Crystal, Space group, Method, Remark, Result
TaCo3, I4/mmm, r2SCAN, -, maximum atomic magnetic moment μ_max 1.63 Bohr magnetons; magnetization 0.63 T; absolute value of the spin polarization at EF 60 %; ferromagnetic stabilization energy relative to the lowest competing magnetic order 48 meV per magnetic atom
Ni2GaAlS5, R3m, r2SCAN+rVV10, -, maximum atomic magnetic moment μ_max 1.33 Bohr magnetons; ferromagnetic stabilization energy relative to the lowest competing magnetic order -158 meV per magnetic atom
TiTa2AgZnSn2Ge, Pm, r2SCAN, the magnetic order is undecided, maximum atomic magnetic moment μ_max 0.91 Bohr magnetons; magnetization 0.00 T; absolute value of the spin polarization at EF 0.00 %
K4CaCr3F12, R-3, r2SCAN+rVV10, -, maximum atomic magnetic moment μ_max 3.09 Bohr magnetons; magnetization 0.47 T; ferromagnetic stabilization energy relative to the lowest competing magnetic order 5 meV per magnetic atom
Sc2Cr3O12, P-3, r2SCAN, the magnetic order is undecided, maximum atomic magnetic moment μ_max 2.14 Bohr magnetons; magnetization 0.04 T; absolute value of the spin polarization at EF 68 %; ferromagnetic stabilization energy relative to the lowest competing magnetic order -1 meV per magnetic atom
FeCoPt2, P4/mmm, r2SCAN, -, maximum atomic magnetic moment μ_max 3.37 Bohr magnetons; magnetization 1.27 T; absolute value of the spin polarization at EF 34 %; ferromagnetic stabilization energy relative to the lowest competing magnetic order 22.2 meV per magnetic atom
BeTi2O4, P21/c, r2SCAN+U, -, maximum atomic magnetic moment μ_max 0.72 Bohr magnetons; magnetization 0.17 T; ferromagnetic stabilization energy relative to the lowest competing magnetic order -6 meV per magnetic atom
Co3Ge, P63/mmc, r2SCAN, the magnetic order is undecided, maximum atomic magnetic moment μ_max 1.56 Bohr magnetons; magnetization 1.13 T; absolute value of the spin polarization at EF 49 %; ferromagnetic stabilization energy relative to the lowest competing magnetic order 2 meV per magnetic atom
Na8ZnMn2O3F8, P3m1, r2SCAN+U, -, maximum atomic magnetic moment μ_max 3.99 Bohr magnetons; magnetization 0.00 T; ferromagnetic stabilization energy relative to the lowest competing magnetic order -124 meV per magnetic atom
NiPd2O3, C2/c, r2SCAN+U, -, maximum atomic magnetic moment μ_max 1.60 Bohr magnetons; magnetization 0.00 T; ferromagnetic stabilization energy relative to the lowest competing magnetic order -15 meV per magnetic atom
CoGeNS2, P4/mmm, r2SCAN+rVV10, -, maximum atomic magnetic moment μ_max 1.41 Bohr magnetons; magnetization 0.00 T; absolute value of the spin polarization at EF 0.00 %; ferromagnetic stabilization energy relative to the lowest competing magnetic order -13 meV per magnetic atom
Mn2InC, R-3m, r2SCAN, -, maximum atomic magnetic moment μ_max 2.43 Bohr magnetons; magnetization 0.00 T; absolute value of the spin polarization at EF 0.00 %; ferromagnetic stabilization energy relative to the lowest competing magnetic order -36.1 meV per magnetic atom
Ni2HfO5, R-3m, r2SCAN+U, -, maximum atomic magnetic moment μ_max 1.77 Bohr magnetons; magnetization 0.00 T; ferromagnetic stabilization energy relative to the lowest competing magnetic order -57 meV per magnetic atom
Y4B3, P-3m1, r2SCAN, the magnetic order is undecided, maximum atomic magnetic moment μ_max 0.19 Bohr magnetons; magnetization 0.00 T; absolute value of the spin polarization at EF 0.00 %; ferromagnetic stabilization energy relative to the lowest competing magnetic order -1 meV per magnetic atom
Mn3Cu4Te, Amm2, r2SCAN, -, maximum atomic magnetic moment μ_max 3.92 Bohr magnetons; magnetization 0.00 T; absolute value of the spin polarization at EF 0.00 %; ferromagnetic stabilization energy relative to the lowest competing magnetic order -94 meV per magnetic atom
Na4SrLa3V6W2O24, C2, r2SCAN, the magnetic order is undecided, maximum atomic magnetic moment μ_max 1.16 Bohr magnetons; magnetization 0.07 T; absolute value of the spin polarization at EF 39 %; ferromagnetic stabilization energy relative to the lowest competing magnetic order -36 meV per magnetic atom
Ca2YP, I4/mmm, r2SCAN, -, maximum atomic magnetic moment μ_max 0.07 Bohr magnetons; magnetization 0.00 T; absolute value of the spin polarization at EF 0.00 %; ferromagnetic stabilization energy relative to the lowest competing magnetic order -28 meV per magnetic atom
BaTcO3, Pm-3m, r2SCAN, -, maximum atomic magnetic moment μ_max 1.50 Bohr magnetons; magnetization 0.00 T; ferromagnetic stabilization energy relative to the lowest competing magnetic order -412 meV per magnetic atom
Ba2Ru2O7, Ima2, r2SCAN, -, maximum atomic magnetic moment μ_max 1.40 Bohr magnetons; magnetization 0.00 T; ferromagnetic stabilization energy relative to the lowest competing magnetic order -96 meV per magnetic atom
Lu2RuO5, C2/m, r2SCAN, the magnetic order is undecided, maximum atomic magnetic moment μ_max 0.59 Bohr magnetons; magnetization 0.12 T; ferromagnetic stabilization energy relative to the lowest competing magnetic order -1 meV per magnetic atom
Mg3VO4, P2/m, HSE06, -, maximum atomic magnetic moment μ_max 2.19 Bohr magnetons; magnetization 0.00 T; ferromagnetic stabilization energy relative to the lowest competing magnetic order -181 meV per magnetic atom
Na2OsF7, P21/c, r2SCAN, -, maximum atomic magnetic moment μ_max 1.40 Bohr magnetons; magnetization 0.00 T; ferromagnetic stabilization energy relative to the lowest competing magnetic order -1 meV per magnetic atom
RhIr2S5, P-1, r2SCAN+rVV10, the magnetic order is undecided, maximum atomic magnetic moment μ_max 0.14 Bohr magnetons; magnetization 0.00 T; absolute value of the spin polarization at EF 0.00 %; ferromagnetic stabilization energy relative to the lowest competing magnetic order 2.1 meV per magnetic atom
TiRuO4, Cc, r2SCAN+U, -, maximum atomic magnetic moment μ_max 0.98 Bohr magnetons; magnetization 0.00 T
NiB2O4, C2/c, HSE06, -, maximum atomic magnetic moment μ_max 1.73 Bohr magnetons; magnetization 0.00 T; ferromagnetic stabilization energy relative to the lowest competing magnetic order -6 meV per magnetic atom
SrSnNbN3, P-3m1, r2SCAN, the magnetic order is undecided, maximum atomic magnetic moment μ_max 0.06 Bohr magnetons; magnetization 0.01 T; absolute value of the spin polarization at EF 37 %
CrVN, P4/nmm, r2SCAN, -, maximum atomic magnetic moment μ_max 1.59 Bohr magnetons; magnetization 0.00 T; absolute value of the spin polarization at EF 0.00 %; ferromagnetic stabilization energy relative to the lowest competing magnetic order -64 meV per magnetic atom
ScMo2N3, Cmcm, r2SCAN, -, maximum atomic magnetic moment μ_max 0.42 Bohr magnetons; magnetization 0.00 T; absolute value of the spin polarization at EF 0.00 %; ferromagnetic stabilization energy relative to the lowest competing magnetic order -7 meV per magnetic atom
Fe3TiO6, P1, r2SCAN+U, -, maximum atomic magnetic moment μ_max 3.88 Bohr magnetons; magnetization 0.45 T; ferromagnetic stabilization energy relative to the lowest competing magnetic order -120.2 meV per magnetic atom
NaSrGeRuO6, P4/nmm, r2SCAN, -, maximum atomic magnetic moment μ_max 1.40 Bohr magnetons; magnetization 0.00 T; ferromagnetic stabilization energy relative to the lowest competing magnetic order -90 meV per magnetic atom
RuSiO4, P-421m, r2SCAN, -, maximum atomic magnetic moment μ_max 0.96 Bohr magnetons; magnetization 0.00 T; ferromagnetic stabilization energy relative to the lowest competing magnetic order -159 meV per magnetic atom
Cr2Sn2S5, C2/m, r2SCAN+rVV10, the magnetic order is undecided, maximum atomic magnetic moment μ_max 2.89 Bohr magnetons; magnetization 0.34 T; ferromagnetic stabilization energy relative to the lowest competing magnetic order 0.0 meV per magnetic atom